Computed values

| Formula | Symmetry | System | Method | Remark | Lowest optical-branch frequency at the BZ center (negative for an imaginary mode) [cm-1] |
|---|---|---|---|---|---|
| Co7Ni3 | #12 | - | MACE-MPA-0 (machine-learned potential) | - | 126.4 |
| SrCaLa4O8 | #38 | - | SevenNet-l3i5 (machine-learned potential) | - | -65.50 |
| Ba6HfTi3O14 | #38 | - | MACE-MPA-0+D3(BJ) (machine-learned potential) | - | -188.5 |
| ScAl2GaN4 | #65 | - | SevenNet-l3i5 (machine-learned potential) | - | 135.1 |
| Ag2In3Bi | #42 | - | r2SCAN | - | 40.51 |
| Hf4FeAl2O | P-3m1 | - | SevenNet-0 (machine-learned potential) | - | 39.44 |
| RuCo3Cu | #160 | - | PET-OMat-S (machine-learned potential) | - | 76.25 |
| Rb2NaMnH6 | #164 | - | BEEF-vdW | - | 59.42 |
| RuPdSi | #129 | - | SevenNet-0 (machine-learned potential) | doubtful: it relaxed to a cell whose proportions differ from the given one's by over 8% | 40.92 |
| Ba2SrCaTe4 | #10 | - | PET-OMat-S (machine-learned potential) | - | 43.94 |
| NbMoSe4 | #6 | - | GFN1-xTB (tight binding) | - | 92.19 |
| Co4Ni3Ag | P-4m2 | - | MACE-MPA-0 (machine-learned potential) | - | 110.2 |
| LaYSbP | #160 | - | PET-OMAD-S (machine-learned potential) | - | 96.07 |
| monoclinic CBr4 | - | 4 GPa | PET-OMAD-S+D3(BJ) (machine-learned potential) | - | 16.88 |
| VPSe | #71 | - | PET-OMat-S (machine-learned potential) | - | 151.9 |
| Rh3Al4 | #166 | - | SevenNet-l3i5 (machine-learned potential) | - | 95.45 |
| MgScAl6 | #123 | - | PET-OMat-S (machine-learned potential) | - | 145.1 |
| V4Fe7RhSi4 | P-43m | - | r2SCAN | doubtful | -391.7 |
| C4H6O2Te2 | #2 | - | PET-OMAD-S+D3(BJ) (machine-learned potential) | - | 41.90 |
| C9H9ClO3 | #4 | 0.5 GPa | rVV10 | - | 22.57 |
| Pd3Pt2Fe3 | R-3m | - | PBEsol | not the ground state | 58.16 |
| BaAgSi6 | P4/mmm | - | PET-OMat-S (machine-learned potential) | - | 66.12 |
| Sr2Se3 | #2 | - | LDA | - | 68.69 |
| CoNi2Al8 | #2 | - | MACE-MPA-0 (machine-learned potential) | - | 90.25 |